Simulation summary

one-shot HSE06 on r2SCAN+rVV10 orbitals and geometries gives a free-standing Hf0.5Zr0.5O2 slab (parent phase: polar orthorhombic Pca21, orientation: (111), cation layers: 5) (polar c axis, layer-by-layer Hf/Zr ordering, 1 adsorbed HCl per face per 45 Å² surface unit cell) (remark: not checked against measurements) a bulk energy of the parent phase with respect to monoclinic P21/c bulk of 66.1 meV per cation.
r2SCAN on r2SCAN+rVV10 geometries predicts that a free-standing ZrO2 slab (parent phase: polar orthorhombic Pca21, orientation: (010), cation layers: 2) (polar c direction, relaxed lateral lattice parameters, as-cut area basis, both faces bare) (remark: not checked against measurements) has a bulk energy of the parent phase with respect to monoclinic P21/c bulk of 50.0 meV per cation.